{"compound": "Mg8GeSi3O16", "space_group": "Cm, #8", "method": "r2SCAN", "magnetic moment per atom [Bohr magnetons per atom]": 0.00}
{"compound": "NiS", "space_group": "P-3m1, #164", "method": "r2SCAN+rVV10", "magnetic moment per atom [Bohr magnetons per atom]": 0.00}
{"compound": "AgZn3ScSe5", "space_group": "C2221", "method": "r2SCAN+rVV10", "magnetic moment per atom [Bohr magnetons per atom]": 0.00}
{"compound": "Mn2Co3NiSi3", "space_group": "P63/mcm, #193", "method": "r2SCAN", "magnetic moment per atom [Bohr magnetons per atom]": 0.00}
{"compound": "IrMoO5", "space_group": "P21/c", "method": "r2SCAN+rVV10", "magnetic moment per atom [Bohr magnetons per atom]": 0.00}
{"compound": "Mg3O2(SeO3)", "space_group": "P-1, #2", "method": "r2SCAN+rVV10", "magnetic moment per atom [Bohr magnetons per atom]": 0.00}
{"compound": "Y2RuO6", "space_group": "P-3m1, #164", "method": "r2SCAN", "remark": "the magnetic order is undecided", "magnetic moment per atom [Bohr magnetons per atom]": 0.22}
{"compound": "BaHfTe2", "space_group": "Cmcm, #63", "method": "r2SCAN", "remark": "the magnetic order is undecided", "magnetic moment per atom [Bohr magnetons per atom]": 0.05}
{"compound": "NiGe6", "space_group": "P-3m1, #164", "method": "r2SCAN", "magnetic moment per atom [Bohr magnetons per atom]": 0.00}
{"compound": "CaCuBi", "space_group": "P63/mmc, #194", "method": "r2SCAN", "magnetic moment per atom [Bohr magnetons per atom]": 0.00}
{"compound": "Nb2O3", "space_group": "R-3c, #167", "method": "PBEsol", "magnetic moment per atom [Bohr magnetons per atom]": 0.00}
{"compound": "VRu3Si2", "space_group": "Cmcm, #63", "method": "r2SCAN", "remark": "the magnetic order is undecided", "magnetic moment per atom [Bohr magnetons per atom]": 0.00}
{"compound": "Sr3Al5P", "space_group": "Cmcm, #63", "method": "r2SCAN", "magnetic moment per atom [Bohr magnetons per atom]": 0.00}
{"compound": "BeV2O6", "space_group": "P43212, #96", "method": "HSE06", "magnetic moment per atom [Bohr magnetons per atom]": 0.00}
{"compound": "BiTeF", "space_group": "P3m1, #156", "method": "r2SCAN+rVV10", "magnetic moment per atom [Bohr magnetons per atom]": 0.00}
{"compound": "BiSeO2", "space_group": "P-1", "method": "r2SCAN+rVV10", "magnetic moment per atom [Bohr magnetons per atom]": 0.00}
{"compound": "In2MoO5", "space_group": "Immm, #71", "method": "r2SCAN+U", "magnetic moment per atom [Bohr magnetons per atom]": 0.00}
{"compound": "YW4B", "space_group": "P6/mmm, #191", "method": "r2SCAN", "magnetic moment per atom [Bohr magnetons per atom]": 0.00}
{"compound": "CuBe4O5", "space_group": "Imma, #74", "method": "HSE06", "remark": "the magnetic order is undecided", "magnetic moment per atom [Bohr magnetons per atom]": 0.00}
{"compound": "MgHgSeS", "space_group": "R3m", "method": "r2SCAN+rVV10", "magnetic moment per atom [Bohr magnetons per atom]": 0.00}
{"compound": "Sb2SeS2", "space_group": "Pnma, #62", "method": "HSE06+D3", "magnetic moment per atom [Bohr magnetons per atom]": 0.00}
{"compound": "ZnMnCrTe3", "space_group": "P1, #1", "method": "r2SCAN+rVV10", "magnetic moment per atom [Bohr magnetons per atom]": 0.00}
{"compound": "RbAg(NO3)F", "space_group": "Pnn2", "method": "r2SCAN", "magnetic moment per atom [Bohr magnetons per atom]": 0.00}
{"compound": "ScGeO2(BO3)", "space_group": "Cc, #9", "method": "r2SCAN", "magnetic moment per atom [Bohr magnetons per atom]": 0.00}
{"compound": "Gd6WO12", "space_group": "R-3", "method": "r2SCAN", "magnetic moment per atom [Bohr magnetons per atom]": 0.00}
{"compound": "MnGaSi", "space_group": "P4/nmm, #129", "method": "r2SCAN", "magnetic moment per atom [Bohr magnetons per atom]": 0.00}
{"compound": "CoAgAs", "space_group": "P21/c", "method": "r2SCAN+rVV10", "magnetic moment per atom [Bohr magnetons per atom]": 0.06}
{"compound": "Cu2RuO6", "space_group": "P21/m, #11", "method": "r2SCAN", "remark": "the magnetic order is undecided", "magnetic moment per atom [Bohr magnetons per atom]": 0.01}
{"compound": "Cu2In2O5", "space_group": "Pna21, #33", "method": "r2SCAN", "magnetic moment per atom [Bohr magnetons per atom]": 0.00}
{"compound": "Bi2VO5", "space_group": "Pbcn, #60", "method": "HSE06", "magnetic moment per atom [Bohr magnetons per atom]": 0.00}
{"compound": "ZnGeO3 ilmenite", "method": "r2SCAN", "magnetic moment per atom [Bohr magnetons per atom]": 0.00}
{"compound": "MnPdGe2", "space_group": "P2/m, #10", "method": "r2SCAN", "magnetic moment per atom [Bohr magnetons per atom]": 0.00}